Ag4Zn2TiGeS8 in C2 / PBEsol / formation energy per atom -0.54 eV per atom
tetragonal ordered Ag2Te0.5Se2.5 in I4/m / PBEsol / formation energy per atom -0.05 eV per atom
trigonal Cd3Hg3SSe5 in P3m1 / r2SCAN (remark: doubtful: it includes the strain energy of another functional's geometry) / formation energy per atom -0.51 eV per atom
Mo3Ir2 in P4/mmm / LDA (remark: doubtful: it includes the strain energy of another functional's geometry) / formation energy per atom -0.18 eV per atom
monoclinic Pd8AuGe2 in C2/m / SOGGA (remark: doubtful: it includes the strain energy of another functional's geometry) / formation energy per atom -0.34 eV per atom
trigonal CoAu5In2Bi2 in P3m1 / WC (remark: doubtful: it includes the strain energy of another functional's geometry) / formation energy per atom 0.04 eV per atom
rhombohedral Nb8CuNi3Ag12 in R-3m / PBEsol / formation energy per atom 0.43 eV per atom
cubic YSi2 in Fm-3m / PBEsol / formation energy per atom 0.15 eV per atom
tetragonal Co2PtCu in P4mm / r2SCAN / formation energy per atom -0.02 eV per atom
tetragonal Sr2HfNbO6 in P4/mmm / optB88-vdW / formation energy per atom -3.50 eV per atom
cubic PdAgZnAl in P-43m / BEEF-vdW (remark: doubtful: it includes the strain energy of another functional's geometry) / formation energy per atom -0.34 eV per atom
orthorhombic TaW2SiGe in Pmc21 / PET-MAD-S 1.6 (machine-learned potential) / formation energy per atom 0.02 eV per atom